DFT results

When hexagonal LiAgCo$_{2}$O$_{4}$ (space group P6$_{3}$/mmc, hexagonal) is calculated with r2SCAN+U, the total magnetic moment per atom is 0.0 μ_B/atom. When Tl2LuYO4 (space group P3m1) is calculated with r2SCAN+rVV10, the atomic volume is 17 Å³/atom. We ran PBE on tetragonal PrOs$_{2}$Si$_{2}$ (space group I4/mmm, tetragonal) and found that its ρ$_{calc}$ is 10.82 g/cm^3, its energy relative to the most stable decomposition products is -70 meV/atom and its DOS at the Fermi level is 0.53 per eV per atom. We ran G0W0 from r2SCAN, before the exciton on YTh2SiN5 (space group Ccce) and found that its calculated G0W0 band gap without excitonic effects is 2.60 eV. When Re3S2I3Br2 (space group P-1) (no spin) is calculated with PBE, the calculated energy band gap is 1.5 eV. We ran HSEsol on monoclinic Cs$_{3}$Cu$_{3}$Sb$_{2}$ (space group C2/m, monoclinic) and found that its enthalpy of formation is -0.2 eV atom⁻¹. When trigonal ZnGaON (space group P3m1, trigonal) is calculated with HSE06, the calculated energy band gap is 2.7 eV. We ran r2SCAN on F₆NaRu (space group R3̄, no. 148) and found that its enthalpy of formation is -2.3 eV atom⁻¹. We ran r2SCAN on monoclinic Rb$_{2}$KTaSe$_{4}$ (space group C2/c, monoclinic) and found that its calculated E$_{g}$^dir is 2.67 eV. When Be3B2O6 (space group P31m) is calculated with r2SCAN, the elastic shear modulus is 166 GPa and the elastic modulus is 397 GPa. When tetragonal Mn$_{6}$GaAlC$_{2}$ (space group P4/mmm, tetragonal) is calculated with r2SCAN, the ρ$_{calc}$ is 6.00 g/cm^3, the energy relative to the most stable decomposition products is -27 meV/atom, the cohesive energy per atom is 4.29 eV atom⁻¹ and the DOS at the Fermi level is 0.36 per eV per atom. We ran r2SCAN on orthorhombic EuPtTlSn (space group Cmc2$_{1}$, orthorhombic) and found that its total magnetic moment per atom is 1.8 μ_B/atom. When hexagonal BaRu$_{2}$Ge$_{2}$ (space group P6$_{2}$22, hexagonal) is calculated with r2SCAN, the atomic volume is 22 Å³/atom. We ran r2SCAN on tetragonal Mn$_{2}$FeZnN (space group P4/mmm, tetragonal) and found that its enthalpy of formation is -0.3 eV atom⁻¹. When monoclinic CsGaO$_{2}$ (space group C2/c, monoclinic) is calculated with HSE06, the calculated E$_{g}$^dir is 4.76 eV. When Cu2BeSiSe4 (space group I-42m) is calculated with r2SCAN, the atomic volume is 20 Å³/atom. When TlAgS (space group P4/nmm) is calculated with r2SCAN, the total magnetic moment per atom is 0.0 μ_B/atom. We ran r2SCAN+D4 on monoclinic trichloroisocyanuric acid (C$_{3}$O$_{3}$N$_{3}$Cl$_{3}$) (space group C2/c, monoclinic) and found that its atomic volume is 16 Å³/atom. We ran PBE on B2 ScPt and found that its compression modulus is 138 GPa. When KSi2N3 (space group C2/c) is calculated with r2SCAN, the ρ$_{calc}$ is 3.12 g/cm^3, the energy relative to the most stable decomposition products is -74 meV/atom and the cohesive energy per atom is 5.23 eV atom⁻¹. When tetragonal TlCuFeSe$_{2}$ (space group I$\bar{4}$m2, tetragonal) is calculated with r2SCAN, the enthalpy of formation is -0.3 eV atom⁻¹. We ran PBE on hexagonal Nb$_{7}$Ir$_{6}$B$_{7}$ (space group P$\bar{6}$, hexagonal) and found that its enthalpy of formation is -0.6 eV atom⁻¹. When monoclinic RbOH·3H$_{2}$O (space group Pm, monoclinic) is calculated with r2SCAN, the total magnetic moment per atom is 0.0 μ_B/atom. We ran r2SCAN+U on cubic Cs$_{2}$Cr$_{2}$O$_{5}$ (space group I2$_{1}$3, cubic) and found that its max. atomic moment is 1.34 Bohr magnetons, its saturation magnetic polarisation J$_{s}$ is 0.00 T and its energetic preference for ferromagnetism over the lowest-lying alternative ordering is -34 meV per magnetic atom.